Simulation summary

Mg17IrAl11 (space group Cm) was studied in DFT (r2SCAN), where its worst-axis ρ0λ equals 25.0 ×10⁻¹⁶ Ω m².

elpasolite Cs2NaUCl6 was studied in hybrid DFT (HSE06), where its calculated minimum direct band gap equals 3.08 eV.

CdP2 (space group I4122) was studied in DFT (r2SCAN), where its me* (DOS) equals 0.50 m₀, its Nc at 300 K equals 8.9e+18 cm^-3, its splitting between the lowest and second-lowest conduction bands equals 1.77 eV, its effective mass (holes) equals 0.56 m₀, its hole DOS effective mass equals 0.95 m₀ and its valence band effective density of states Nv at 300 K equals 2.3e+19 cm^-3.

Na3Ba3Sb2As (space group P-62m) was studied in r2SCAN+rVV10, where its hole effective mass in the ab plane equals 0.99 m₀ and its hole mass parallel to the c-axis equals 0.16 m₀.